{"formula": "reaction 2 MoOCl4(g) + 3/2 Si2H6(g) → Mo(s) + MoO2Cl2(g) + 3 SiCl2(g) + 9/2 H2(g)", "xc": "optB88-vdW//rev-vdW-DF2", "remark": "this method missed its lab check, putting depositions too far uphill", "electronic reaction energy [eV]": 0.52, "reaction free energy with each gas at 1 bar (200 °C) [eV]": -2.96, "reaction free energy with each gas at 1 bar (300 °C) [eV]": -3.62, "reaction free energy with each gas at 1 bar (400 °C) [eV]": -4.27}
{"formula": "deposition of solid Ru from gaseous RuCl₄ and Al(CH₃)₃ by RuCl₄ + 4 Al(CH₃)₃ → Ru + 4 Al(CH₃)₂Cl + 4 CH₃, with all other species gaseous", "xc": "r2SCAN+rVV10//rev-vdW-DF2", "remark": "this method missed its lab check, putting depositions too far uphill", "electronic reaction energy [eV]": -0.30, "reaction free energy with each gas at 1 bar (200 °C) [eV]": -2.60, "reaction free energy with each gas at 1 bar (300 °C) [eV]": -3.02, "reaction free energy with each gas at 1 bar (400 °C) [eV]": -3.43}
{"formula": "reaction Rh(acac)3(g) + 6 chd(g) → Rh(s) + 11/2 C6H6(g) + 6 CH3C(CH2)OH(g)", "case": "acac: acetylacetonate, chd: 1,3-cyclohexadiene", "xc": "RPBE//rev-vdW-DF2", "remark": "this method missed its lab check, putting depositions too far uphill", "electronic reaction energy [eV]": -2.41, "reaction free energy with each gas at 1 bar (200 °C) [eV]": -6.14, "reaction free energy with each gas at 1 bar (300 °C) [eV]": -6.87, "reaction free energy with each gas at 1 bar (400 °C) [eV]": -7.60}
{"formula": "reaction 2 Ni(CH2CHCH2)2(g) + 6 Al(CH3)2Cl(g) → Ni2Al3(s) + 3 Al(CH3)Cl2(g) + 21/2 C2H2(g) + 13 H2(g)", "xc": "optB88-vdW//rev-vdW-DF2", "remark": "this method missed its lab check, putting depositions too far uphill", "electronic reaction energy [eV]": 23.84, "reaction free energy with each gas at 1 bar (200 °C) [eV]": 10.05, "reaction free energy with each gas at 1 bar (300 °C) [eV]": 7.78, "reaction free energy with each gas at 1 bar (400 °C) [eV]": 5.47}
{"formula": "reaction 3/2 RhSi(s) + SiH2I2(g) → 1/2 Rh3Si4(s) + 1/2 SiI4(g) + H2(g)", "xc": "optB88-vdW//rev-vdW-DF2", "remark": "not checked against measurements", "electronic reaction energy [eV]": -0.08, "reaction free energy with each gas at 1 bar (200 °C) [eV]": -0.25, "reaction free energy with each gas at 1 bar (300 °C) [eV]": -0.28, "reaction free energy with each gas at 1 bar (400 °C) [eV]": -0.31}
{"formula": "the reaction 3 Rh(CH2CHCH2)(CO)2(g) + 8 SiH2I2(g) → Rh3Si4(s) + 4 SiI4(g) + 3 CH3CHCH2(g) + 6 CO(g) + 13/2 H2(g)", "xc": "optB88-vdW//rev-vdW-DF2", "remark": "this method missed its lab check, putting depositions too far uphill", "electronic reaction energy [eV]": -3.18, "reaction free energy with each gas at 1 bar (200 °C) [eV]": -7.77, "reaction free energy with each gas at 1 bar (300 °C) [eV]": -8.67, "reaction free energy with each gas at 1 bar (400 °C) [eV]": -9.56}
{"formula": "reaction 5 PtSi(s) + Pt(acac)2(g) → 3 Pt2Si(s) + 2 SiO2(s) + 13/2 C(s) + 7/2 CH4(g)", "case": "acac: acetylacetonate", "xc": "r2SCAN+rVV10//rev-vdW-DF2", "remark": "this method missed its lab check, putting depositions too far uphill", "electronic reaction energy [eV]": -14.50, "reaction free energy with each gas at 1 bar (200 °C) [eV]": -15.54, "reaction free energy with each gas at 1 bar (300 °C) [eV]": -15.71, "reaction free energy with each gas at 1 bar (400 °C) [eV]": -15.87}
{"formula": "reaction Rh(C2H4)2Cp(g) + 2 Al(C2H5)3(g) → RhAl(s) + Al(C2H5)2Cp(g) + 5 C2H4(g) + C2H6(g) + H2(g)", "xc": "rev-vdW-DF2", "remark": "this method missed its lab check, putting depositions too far uphill", "electronic reaction energy [eV]": -0.23, "reaction free energy with each gas at 1 bar (200 °C) [eV]": -3.80, "reaction free energy with each gas at 1 bar (300 °C) [eV]": -4.46, "reaction free energy with each gas at 1 bar (400 °C) [eV]": -5.11}
{"formula": "reaction Co(iPr-dad)2(g) + 2 SiHCl3(g) → CoSi(s) + SiCl4(g) + 4 CH3CHCH2(g) + 4 HCN(g) + 2 H2(g) + 2 HCl(g)", "case": "iPr-dad: 1,4-diisopropyl-1,4-diazabutadiene", "xc": "r2SCAN+rVV10//rev-vdW-DF2", "remark": "this method missed its lab check, putting depositions too far uphill", "electronic reaction energy [eV]": 9.71, "reaction free energy with each gas at 1 bar (200 °C) [eV]": 1.05, "reaction free energy with each gas at 1 bar (300 °C) [eV]": -0.52, "reaction free energy with each gas at 1 bar (400 °C) [eV]": -2.09}
{"formula": "reaction 6 Al(N(CH3)2)3(g) + TiCpCl3(g) → Al3Ti(s) + 3 AlCl(g) + 18 CH3NCH2(g) + 5/2 C2H2(g) + 9 H2(g)", "xc": "rev-vdW-DF2", "remark": "this method missed its lab check, putting depositions too far uphill", "electronic reaction energy [eV]": 35.76, "reaction free energy with each gas at 1 bar (200 °C) [eV]": 13.64, "reaction free energy with each gas at 1 bar (300 °C) [eV]": 9.78, "reaction free energy with each gas at 1 bar (400 °C) [eV]": 5.89}
{"formula": "reaction Ti(N(CH3)2)2Cl2(g) + Si3H8(g) → TiSi2(s) + 2 CH3NCH2(g) + SiCl2(g) + 5 H2(g)", "xc": "rev-vdW-DF2", "remark": "this method missed its lab check, putting depositions too far uphill", "electronic reaction energy [eV]": 3.74, "reaction free energy with each gas at 1 bar (200 °C) [eV]": -0.20, "reaction free energy with each gas at 1 bar (300 °C) [eV]": -0.90, "reaction free energy with each gas at 1 bar (400 °C) [eV]": -1.61}
{"formula": "reaction 3 MoBr4(g) + SiCl4(g) + 8 H2(g) → Mo3Si(s) + 12 HBr(g) + 4 HCl(g)", "xc": "optB88-vdW//rev-vdW-DF2", "remark": "this method missed its lab check, putting depositions too far uphill", "electronic reaction energy [eV]": 5.57, "reaction free energy with each gas at 1 bar (200 °C) [eV]": 2.85, "reaction free energy with each gas at 1 bar (300 °C) [eV]": 2.30, "reaction free energy with each gas at 1 bar (400 °C) [eV]": 1.78}
{"formula": "net ALD reaction Ru(CO)₄(g) + 6 Al(CH₃)₃(g) → RuAl₆(s) + 18 CH₃(g) + 4 CO(g)", "xc": "rev-vdW-DF2", "remark": "this method missed its lab check, putting depositions too far uphill", "electronic reaction energy [eV]": 31.98, "reaction free energy with each gas at 1 bar (200 °C) [eV]": 20.95, "reaction free energy with each gas at 1 bar (300 °C) [eV]": 19.00, "reaction free energy with each gas at 1 bar (400 °C) [eV]": 17.07}
{"formula": "reaction MoOCl4(g) + 6 Si2Cl6(g) + H2(g) → MoSi2(s) + 10 SiCl4(g) + H2O(g)", "xc": "r2SCAN+rVV10//rev-vdW-DF2", "remark": "this method missed its lab check, putting depositions too far uphill", "electronic reaction energy [eV]": -4.88, "reaction free energy with each gas at 1 bar (200 °C) [eV]": -6.28, "reaction free energy with each gas at 1 bar (300 °C) [eV]": -6.56, "reaction free energy with each gas at 1 bar (400 °C) [eV]": -6.83}
{"formula": "reaction IrH(PF3)4(g) + 2 SiH2I2(g) → IrSi(s) + SiI4(g) + 4 PF3(g) + 5/2 H2(g)", "xc": "rev-vdW-DF2", "remark": "this method missed its lab check, putting depositions too far uphill", "electronic reaction energy [eV]": 0.48, "reaction free energy with each gas at 1 bar (200 °C) [eV]": -2.77, "reaction free energy with each gas at 1 bar (300 °C) [eV]": -3.38, "reaction free energy with each gas at 1 bar (400 °C) [eV]": -3.98}
{"formula": "the reaction 3 Ir(s) + SiH4(g) → Ir3Si(s) + 2 H2(g)", "xc": "optB88-vdW//rev-vdW-DF2", "remark": "not checked against measurements", "electronic reaction energy [eV]": -1.45, "reaction free energy with each gas at 1 bar (200 °C) [eV]": -1.97, "reaction free energy with each gas at 1 bar (300 °C) [eV]": -2.06, "reaction free energy with each gas at 1 bar (400 °C) [eV]": -2.16}